Simulation summary

Task: estimate the transition-state theory on optB88-vdW//r2SCAN+rVV10 result for the reaction C4H12NSi* → CH3* + C3H9NSi* at a full inhibitor layer of bis(dimethylamino)dimethylsilane (bound by SiMe2(NMe2)2 → SiC4H12N* + C2H6N*; 1.1 per nm²) on bare TiN(100) (1.78 nm² cell) (remark: r2SCAN+rVV10 missed its lab check on layers' densities and losses; the products may lie far above their lowest places; with estimated vibrations).
Answer: log10 k$_{r}$ (reverse reaction, k$_{r}$ in s⁻¹) at 250 °C 10.1

Q: What does optB88-vdW//r2SCAN+rVV10 give for the reaction Cl* + HfCp(NMe2)3 → NMe2* + Hf(C5H5)Cl(NMe2)2 (HfCp(NMe2)3 = (cyclopentadienyl)tris(dimethylamido)hafnium) on chlorinated monoclinic HfO$_{2}$($\bar{1}$11) surface with 2.3 terminal and 6.9 bridging Cl atoms per nm² (1.31 nm² cell) (remark: r2SCAN+rVV10 missed its lab check on barriers; includes the strain of a crowded layer)?
A: The E$_{TS}$ − E$_{IS}$, with the adsorbed state as initial state (IS) is 1.86 eV and the E$_{TS}$ − E(separated reactants) is 0.92 eV.

Q: What does transition-state theory on optB88-vdW//r2SCAN+rVV10 give for the reaction HfCl4 → HfCl3* + Cl* at a full inhibitor layer of butanethiol (bound by BuSH → C4H9S* + ½ H2; 5.7 per nm²) on Ru(0001) + (2×2)-O_hcp at θ = 1/4 (1.76 nm² cell, gas at 10 Pa) (remark: not checked against measurements; the inhibitors move aside, over an unknown barrier; the top may be a constrained point on the way into the layer; with estimated vibrations)?
A: The log10[k(250 °C)/s⁻¹] for the adsorbed precursor state reacting is -13.8.

Q: What does transition-state theory on rev-vdW-DF2//r2SCAN+rVV10 give for the reaction MoCl5 → MoCl4* + Cl* at a full inhibitor layer of imidazole (bound by imidazole → C3H3N2* + ½ H2; 6.1 per nm²) on clean W(110) surface (1.48 nm² cell, gas at 10 Pa) (remark: not checked against measurements; each molecule is taken to wait as the bound ion; other bonds change too; the adsorbed precursor is ionized, so this holds only at about one per cell; the inhibitors move aside, over an unknown barrier; the product can fall back, so it assumes a further step that takes 1 s; with estimated vibrations)?
A: The common logarithm of the net per-site reaction rate in s⁻¹ at 250 °C, competition from other reactions ignored is -8.6, the common logarithm of the net per-site reaction rate in s⁻¹ at 400 °C, competition from other reactions ignored is -6.9 and the common logarithm of the net per-site reaction rate in s⁻¹ at 550 °C, competition from other reactions ignored is -5.8.